First-principles data

PBEsol predicts that ordered Na0.75Li0.25NbO3 (space group No. 5) ((001) in-plane biaxial strain of +1.5%) has an average volume per atom of 13.8 Å³ per atom. In the lab, unstrained CuI (sphalerite, F-43m) shows a band gap of 3.06 eV (298 K). PBE0 gives CuI (space group P4/nmm) (+2% uniaxial strain along [110]) a theoretical direct band gap of 3.452 eV. PET-OMat-S (machine-learned potential) predicts that ordered Ta3Ga0.5Al0.5 (space group No. 200) has a ΔEf of -0.12 eV atom⁻¹. AM05 gives BaCaTi2O6 (space group Imm2) a harmonic average of the effective mass of holes over crystal directions of 1.447 m_0. PBE gives Bi4Ti3O12 (space group No. 12) a d_min(Bi–any atom) of 2.222 Å. Experimentally, BN (P63/mmc) has a bulk modulus of 36.7 GPa (h-BN). rev-vdW-DF2 gives h-BN a bulk modulus of 139 GPa. PBEsol predicts that cubic perovskite PbTiO3 (Pmmm initial structure) has a relative energy vs. the Pm-3m polymorph of 0.00 meV/atom. EAM (force field) gives FeNi5 (space group No. 164) (remark: without LO-TO splitting) an ω_max(Γ) of 432 cm^-1. LDA gives RbLaF4 (space group No. 166) ((0001) in-plane biaxial strain of -0.8%) a lattice parameter along the a axis of 4.119 Å, a lattice parameter c of 21.46 Å, a crystal density of 4.745 g/cm^3, an average nearest-neighbor distance ⟨dNN⟩ of 2.394 Å, a shortest Rb–X distance (X in the first shell) of 2.721 Å and a maximum first-shell Rb–neighbour separation r_max of 3.029 Å. PBEsol predicts that Si3CO8 (space group No. 5) ((001) in-plane biaxial strain of +1.5%) has an average volume per atom of 12.0 Å³ per atom. PBE+D3 predicts that MgZnAsF (space group No. 187) (remark: without LO-TO splitting) has an ω_max(Γ) of 321 cm^-1. PBEsol predicts that Mg3Se2Te (space group No. 156) has a theoretical energy band gap of 1.61 eV. PBE predicts that Mo3Fe3Ge2 (space group No. 47) (uniaxial strain ε = -3% along [100]) has a lattice parameter along the a axis of 3.239 Å, a lattice constant b of 4.122 Å, a lattice parameter c of 8.265 Å, a crystal density of 9.038 g/cm^3, an average nearest-neighbor distance ⟨dNN⟩ of 2.598 Å and a shortest Mo–X distance (X in the first shell) of 2.582 Å. PBEsol predicts that Ag3AuIn4N4I4 (space group C2) (+2.4% uniaxial strain along [010]) has an average volume per atom of 24.2 Å³ per atom. r2SCAN+D4 predicts that InB3Sb4 (space group P-43m) has an average volume per atom of 21.9 Å³ per atom. PBEsol gives TaSiC2 (space group No. 186) a lattice parameter along the a axis of 3.190 Å, a lattice parameter c of 11.05 Å, a crystal density of 7.949 g/cm^3, an average nearest-neighbor distance ⟨dNN⟩ of 1.956 Å, a shortest Ta–X distance (X in the first shell) of 2.042 Å and a maximum first-shell Ta–neighbour separation r_max of 2.154 Å.